1. 3C-SiC, Zn substituting for Si, M_tot = 2 μ_B at q = 0, M_tot = 1 μ_B at q = -1: HISS (remark: from an extrapolated curve; such barriers missed their lab check, and real ones can be far lower) classical barrier to electron trapping by the defect in charge state 0, from configuration-coordinate curves 0.92 eV, classical barrier to hole trapping by the defect in charge state -1, from configuration-coordinate curves 0.33 eV
2. (-111) facet of monoclinic HfO2, bare before replacement of O by 2 Cl at 5.3 nm⁻², recoil ejection of HfCl3 from the surface, 1.694 eV kick of the HfCl3 group as a whole away from the surface along its normal, attached through 3 Hf-Cl bonds, Hf 1.59 Å below the topmost atom, 1.31 nm² cell at 0 K, one trajectory, fragment = kicked atoms with any co-departing ligands, minus dropped ones: r2SCAN molecular dynamics (remark: may be off, as the trajectory didn't conserve energy well) peak retarding force on the leaving fragment 2.28 eV/Å, height gained by the departing fragment at the maximum pull-back force 0.69 Å
3. monoclinic ZrO2 (P21/c), pair made of C substituting for O and Si substituting for Zr, charge +3, spin 1/2, on the O site with 3 Zr at a mean 2.09 Å, about C1 symmetry, nucleus: C with 2 O at 1.33 to 1.37 Å, 1 Si at 1.85 Å and 1 Zr at 2.73 Å, part of the defect and with the most spin: DD-PBE0 on HSE06 geometries isotropic HFCC for ¹³C 104 MHz, dipolar part of the ¹³C hyperfine interaction, (A∥ − A_iso)/2 52.1 MHz, atomic spin population (Voronoi partitioning) 0.539 electrons
4. Pca2₁ ZrO2 with Ca on 6.25% and W on 6.25% of the cation sites, zero stress, single Zr28Ca2W2O64 SQS, lowest-energy unconstrained switching path found, 32 f.u. reversed: r2SCAN+rVV10 V/N_cation at the transition state 34.45 Å3, calculated band gap Eg (at the transition state) 3.15 eV
5. low-cristobalite SiO2(101) (single-silanol coverage: 4.9 nm⁻²), band of the O-H stretch of OH bonded to Si (one mode per cell) at the reacting site after the step O-HfCl3* + glycol → O-HfCl2(OCH2CH2OH)* + HCl (earlier: HfCl4 binds at O-H and loses Cl as HCl), supercell cross-section 1.6 nm²: DFT-PBEsol (remark: not checked against measurements; another conformer than in r2SCAN+rVV10; the product may have lower forms) IR intensity per cell with the field normal to the surface 4.2 km/mol
6. regular Hf-O bond near the Hf0.5Zr0.5O2(100) (orthorhombic)/Al2O3 (amorphous) interface, 0.0 Å into the amorphous Al2O3 from interface 1, total charge 0, reaction: among the atoms of Hf-O + H2O, a step that breaks Al-O, Al-O, Al-O and O-H and forms Zr-O, Hf-O, Al-O, Al-O, Al-O and O-H: r2SCAN+rVV10 + transition-state theory with a kT/h prefactor (remark: one path at one site in one model; a more direct path may be much lower; not checked against measurements) base-10 logarithm of the zero-point-corrected forward rate in s⁻¹ at 125 °C -1.7, base-10 logarithm of the zero-point-corrected forward rate in s⁻¹ at 400 °C 4.5, log10 kr (s⁻¹, ZPE-corrected, T = 125 °C) -0.7, log10 kr (s⁻¹, ZPE-corrected, T = 400 °C) 5.1
7. amorphous GaZnO_x (Ga/Zn = 2/1), O atom (bonded to 2 Ga and 1 Zn; 3.42 Å from the defect) at interstitial H (charge -1; as a hydroxyl; nearest metals Ga at 2.4 Å, Ga at 2.4 Å, Ga at 2.7 Å, Zn at 2.8 Å and Ga at 3.1 Å): HSE06 on r2SCAN geometries (remark: such values missed their lab check; a learned potential made the glass; metals trap two of the electrons; includes a lasting rearrangement of the glass) ¹⁷O C_Q 4.45 MHz
8. freestanding HfO2 membrane with (010) faces and 6 cation layers, derived from the polar oIII polymorph (Pca2_1), polar axis c, 2×1 cell, bare, doped with 1 Ti for Hf per 53 Å² cell, dopants in the outermost cation layer at the face with the higher vacuum level before doping: one-shot HSE06 on r2SCAN+rVV10 orbitals and geometries (remark: not checked against measurements; the k-mesh can miss a band edge) vacuum level minus VBM at the face whose vacuum level was higher before doping 8.72 eV, IE at the face with the lower vacuum level in the undoped film 8.89 eV, χ at the face whose vacuum level was higher before doping 3.14 eV, electron affinity at the face with the lower vacuum level before doping 3.31 eV, calculated band gap Eg (counting any surface states) 5.58 eV
9. Ir (Fm-3m), (111) cleavage through a layer of substitutional V on Ir sites, Γ_V = 3.91 nm⁻² (1 per 4 primitive 2D cells), cell charge q = 0, cleavage between atomic planes spaced by 2.22 Å, pre-cleavage state with V in the host: DFT (r2SCAN) Bader charge on V 1.39 e, shortest vanadium-iridium distance 2.683 Å, dilation normal to the plane of the sheet 0.00 Å
10. As DB (neighbors: 2 Ga, 1 In) with Cl added, close to the interface between Al2O3 and In0.5Ga0.5As(110), 0.6 Å inside In0.5Ga0.5As from interface 1, the top In0.5Ga0.5As (110) surface capped by Al2O3: hybrid DFT (HSE06) (remark: one site in one model; the passivant doesn't stay bonded at the defect; the defect moves or rebonds away from this site; its depth differs with its charge) total spin magnetization in charge state -2 0.00 Bohr magnetons, minimum bond length at the Cl atom (Cl–Al bond), charge state -2 2.426 Å, Q(Cl) from IAO analysis, charge state -2 -0.17 e
11. pristine W(110) after an uptake of 3.5 O atoms nm⁻², recoil ejection of W from the surface, outward normal kick of 12.17 eV, W site with 10 W-W and 1 W-O bonds to the surface, 1.15 Å down from the uppermost atom, 0.85 nm² surface cell at 0 K, one trajectory: r2SCAN molecular dynamics potential energy change at 155.31 fs 10.21 eV, potential energy change at 209.31 fs 10.71 eV, potential energy change at 275.31 fs 10.83 eV
12. OH- and NH-covered beta-phase Si3N4(0001) (6.0 and 6.0 per nm², respectively), N atom (in C10H31N5Ta, which has no bond to the surface; bonded to 2 C and Ta; one of 4 alike) of reacted Ta(NMe2)5 (turned into C10H31N5Ta (with H from the slab, with no bond to the surface)), θ = 0.67 nm⁻²: PBEsol ΔSCF on r2SCAN+rVV10 geometries (remark: its lab check passed, but had no case like this; the surface is metastable, as it has a lower form; other products may be lower) N 1s BE (vs. E_vac of the adsorbate-free surface, one-point calibration to experiment) 404.58 eV, N 1s chemical shift referenced to the substrate's own N 1s line 1.67 eV
13. GaAs (F-43m), ordered alloy with Cd substituting for 1 of 8 Ga atoms, F-43m Ga7CdAs8 cell, zero net charge, (111)[11-2] shear deformation with all other strains free to relax: DFT (r2SCAN) relative change in shear-plane spacing at 21% shear strain -0.3 %, relative change in shear-plane spacing at 24.5% shear strain -0.5 %, relative change in shear-plane spacing at 28% shear strain -0.7 %, relative change in shear-plane spacing at 31.5% shear strain -0.9 %, relative change in shear-plane spacing at 35% shear strain -1.1 %, relative change in shear-plane spacing at 38.5% shear strain -1.3 %
14. clean Ta(110) single-crystal surface, ordered monolayer of the carboxylic acid C12H22O2 (R-COOH → RCOO* + ½ H2, R = undec-10-enyl), 5.21 × 10¹⁴ molecules/cm², 2 per cell: rev-vdW-DF2 (remark: this kind of calculation missed its lab check; such tilts were far too large; a carboxylate has bent over, and binds through its carbon too) average tail tilt angle from the surface normal 29.5 °
15. a-As2Se3, reaction Se-Se + HF → Se-F + H-Se of one molecule with one Se-Se bond, at one 2.35 Å bond picked for a low transition state, for a low product and as typical, with the attacked Se bonded to 1 Se and 1 As, and the leaving Se to 1 Se and 1 As at an angle of 101° to the bond, in the product: r2SCAN+rVV10 (remark: a learned potential made the glass; other bonds change too; the attacked bond doesn't fully break) distance between the attacked and leaving Se atoms 2.44 Å, distance between the attacked Se and the F of the molecule 2.29 Å, F(molecule)–H(transferred) distance 5.04 Å, d(Se_leaving–H_transferred) 1.49 Å
16. unmodified RuAl (110) surface, ordered monolayer of the alkyne C20H38 (R-C≡CH → RCC* + ½ H2, R = octadecyl), 3.99 × 10¹⁴ molecules/cm², 1 per cell: rev-vdW-DF2 (remark: r2SCAN+rVV10's magnetism here may be an artefact) total number of gauche linkages in the tails 0 per cell, mean molecule–substrate bond count 6 per molecule, mean bond length between adsorbate C and surface Al 2.04 Å, mean bond length between adsorbate C and surface Ru 2.17 Å